First-principles data

crystal  space group  case  theory  work function Φ [eV]
Ti<sub>6</sub>Ga<sub>2</sub>N (titanium gallium nitride)  P4/mmm  (1 1 2) surface plane  r2SCAN  4.37
ZrTa<sub>3</sub>C<sub>4</sub> (zirconium tantalum carbide)  R-3m  (01-18) surface plane  r2SCAN  3.40
trinickel boride(0 2 1) slab  Pnma  no spin  r2SCAN  4.97
La-Ni-Ga compound LaNiGa  P2<sub>1</sub>/c  (1 0 0) surface plane, no spin  r2SCAN  2.92
Zr-Co-Zn compound Zr<sub>3</sub>Co<sub>2</sub>Zn  P4/mmm  (1 0 2) surface plane  r2SCAN  3.67
γ-pentaniobium trisilicide(11-22) slab  -  -  r2SCAN  4.12
Ti2CrRh  P4/mmm  (110) surface  r2SCAN  4.33
A15 Mo<sub>3</sub>Ir(2 1 1) slab  -  -  r2SCAN  4.53
Sc-Ni-In compound Sc<sub>6</sub>Ni<sub>2</sub>In  Immm  (1 1 0) surface plane, no spin  r2SCAN  3.72
PrMn<sub>2</sub>Si<sub>2</sub> (praseodymium manganese silicide)  I4/mmm  (1 0 3) surface plane  r2SCAN  3.69
Nd-Cd-In compound NdCdIn<sub>2</sub>  P4/mmm  (1 1 1) surface plane  r2SCAN  3.59
ordered Hf<sub>0.75</sub>Ti<sub>0.25</sub>N(0 2 1) slab  Cmmm  -  r2SCAN  2.18
CePd2Al2  P4/nmm  (100) surface  r2SCAN  3.90
TmMn<sub>4</sub>Si<sub>2</sub> (thulium manganese silicide)  Cmmm  (1 3 0) surface plane  r2SCAN  4.04
BaMg<sub>2</sub>RhH<sub>8</sub> (barium magnesium rhodium hydride)  P4<sub>2</sub>/mmc  (1 0 3) surface plane  r2SCAN  2.94
Ti3SnO  Pm-3m  (310) surface  r2SCAN  3.58
Ru<sub>3</sub>Si (ruthenium silicide)  P4/mmm  (0 0 1) surface plane  r2SCAN  4.66
YMoC<sub>2</sub> (yttrium molybdenum carbide)  Pnma  (1 0 2) surface plane  r2SCAN  3.26
GaTi3N2  P63/mmc  (10-10) surface  r2SCAN  3.56
Hf-Ni-Al compound Hf<sub>2</sub>Ni<sub>3</sub>Al<sub>5</sub>  Cmc2<sub>1</sub>  (0 1 0) surface plane, no spin  r2SCAN  4.21
Mn<sub>2</sub>VGe (manganese vanadium germanide)  Fm-3m  (1 1 0) surface plane  r2SCAN  4.42
Y<sub>2</sub>Ir<sub>2</sub>Ge (yttrium iridium germanide)  C2/c  (0 0 1) surface plane  r2SCAN  3.21
Ta-Nb-Os compound Ta<sub>2</sub>NbOs  Fm-3m  (3 3 1) surface plane  r2SCAN  4.12
Mn-Al compound Mn<sub>2</sub>Al  I4/mmm  (1 0 2) surface plane  r2SCAN  4.26
Heusler Rh2MnSn  Fm-3m  (110) surface  r2SCAN  4.59
Li-Au-Al compound LiAu<sub>7</sub>Al<sub>2</sub>  I4/mmm  (1 1 6) surface plane  r2SCAN  4.71
K2In7  P-3m1  (10-11) surface  r2SCAN  3.71
Ho<sub>6</sub>NiSe<sub>5</sub> (holmium nickel selenide)  C2/m  (1 0 -1) surface plane, no spin  r2SCAN  2.99
Ti<sub>2</sub>Si (titanium silicide)  I4/mcm  (0 0 1) surface plane  r2SCAN  4.42
antiperovskite Co<sub>3</sub>InN(3 1 0) slab  -  -  r2SCAN  4.28
trinickel phosphide(1 3 0) slab  I-4  no spin  r2SCAN  4.75
Co-Mn-Sn compound Co<sub>2</sub>MnSn  Fm-3m  (3 3 1) surface plane  PBEsol  4.35